Within PBEsol ΔSCF on r2SCAN+rVV10 geometries, a surface N atom (bonded to H and Si, and to Si of the adsorbate; 0.2 Å below the adsorbate-free surface's top heavy atom) beside reacted SiF4 (split into F3Si (on N) and F (on Si)) on a-Si3N4 with 4.3 NH2/nm² and 4.3 NH/nm² (adsorbate coverage of 0.86 per nm²) (remark: its lab check passed, but had no case like this; one small patch, and a learned potential made the glass; the surface is metastable, as it has a lower form; other products may be lower) is found to have a binding energy E_b of the nitrogen 1s level with respect to the vacuum level of the surface without adsorbates (calibrated to one measured line) of 402.33 eV and an E_B(N 1s) − E_B(substrate N 1s) of 1.16 eV.